Computed values

| crystal | space group | system | functional | remark | result |
|---|---|---|---|---|---|
| monoclinic hafnium(IV) oxide | P21/c, no. 14 | Ti_{Hf}-Y_{Hf} pair, charge 0, spin 1/2, about C1 symmetry, nucleus: Hf with 7 O at 2.00 to 2.30 Å, 2.17 Å from the atom with the most spin | r²SCAN on HSE06 geometries | a lower, rearranged state exists | net spin within the atom's Voronoi cell -0.012 electrons |
| reaction HCOOH* → HCO* + OH* on Ru(0001) precovered with 1.3 hfac per nm² | - | 1.59 nm² cell, hfac: hexafluoroacetylacetonate | optB88-vdW//rev-vdW-DF2 | the same calculation in rev-vdW-DF2 missed its lab check on clean surfaces' barriers; an adsorbed state may be short-lived | reaction barrier measured from the adsorbed reactant 0.45 eV |
| H-adatom-decorated Ru_W in isolated 1L 2H-WSe2 | - | - | rev-vdW-DF2 | - | equilibrium charge state at midgap 0.00 e |
| indium monophosphide (InP) | F-43m, no. 216 | C on P's site at the P core of the 90° Shockley partial, Burgers vector 1/6⟨112⟩, line along ⟨110⟩, glide plane (111), core structure: glide set, with the double-period reconstruction, one defect per 16.7 Å of line | r²SCAN | - | distance between carbon and its closest atom in the bulk, charge -1 2.22 angstrom; Löwdin atomic charge on C in the bulk (q = -1) -0.84 e |
| dissociation of adsorbed Al(CH3)2Cl into adsorbed Al(CH3)Cl and CH3 on the Al/Ni-terminated NiAl(110) surface bearing 7.5 Cl atoms per nm² | - | 0.94 nm² cell | harmonic transition-state theory on optB88-vdW//rev-vdW-DF2 | the same calculation in rev-vdW-DF2 missed its lab check on clean surfaces' barriers; only an estimate, as no saddle converged; may be too fast, as any rise to the separated fragments isn't counted | log10 γ (reaction probability per gas-phase collision with the surface, no blocking by the layer, 300 °C) -10.8 |
| alpha-aluminum(III) oxide | - | Tc_{Al}, charge +1, spin 3/2, about C3 symmetry, nucleus: O with 3 Al at 1.88 to 2.05 Å and 1 Tc at 2.00 Å, 2.0 Å from the atom with the most spin, mean of 3 alike | HSE | - | ¹⁷O A-tensor eigenvalue of smallest magnitude -1.67 MHz; ¹⁷O principal hyperfine coupling constant (middle by magnitude) 3.12 MHz; largest-magnitude principal value of the ¹⁷O hyperfine tensor -4.53 MHz; core spin-polarisation contribution to A_iso(¹⁷O) 1.71 MHz |
| gas-phase reaction of ReF6 with (CH3)2NNH2 to form Re(CH3N(CH3)NH)F5 by proton transfer and HF elimination | - | - | ωB97X-D3(BJ) | - | Re–N internuclear separation for the new bond in the first-listed product 2.02 angstrom; Re-N Mayer BO (bond formed, product 1) 1.58; Hirshfeld partial charge on the Re atom of the first product 0.74 e; r_H–F (new bond in product 2) 0.93 angstrom; H-F Mayer BO (bond formed, product 2) 0.97 |
| amorphous In-Ga-O with In:Ga = 1:5 | - | Ga atom (bonded to 4 O at 1.81 to 1.86 Å), defect-free, quenched sample 5 | LAK on r²SCAN geometries | such values missed their lab check; a learned potential made the glass; the sign means little, as η is near 1 | ⁷¹Ga NMR quadrupolar coupling parameter C_Q -20.4 MHz |